Computed values

crystal, symmetry, method, remark, net magnetic moment μ [μB/atom]
triclinic PtZn16Tl15Li16S32, "P1, No. 1", r2SCANh, the magnetic order is undecided, 0.01
monoclinic barium hexaselenohypodiphosphate, "P2_1/c, No. 14", r²SCAN, -, 0.00
tetragonal InHg2CuS4, "I-4, No. 82", r²SCAN, -, 0.00
tetragonal ThPrN2, "P4/mmm, No. 123", r²SCAN, 4f moments left out, 0.00